r2SCAN+rVV10 predicts that HfCp2Cl2 adsorbed on Ru(0001), with a quarter layer of O in hcp hollows (2×2) (coverage 0.99 per nm², intact) has a d_min(Cl_ads-Ru_surf) of 2.48 Å, a d_min(Hf_ads-O_surf) of 2.13 Å, a largest change in hafnium-chlorine bond length on adsorption of 0.300 Å, a largest change in hafnium-carbon bond length on adsorption of 0.125 Å and a maximum adsorption-induced C–C bond length change of -0.018 Å.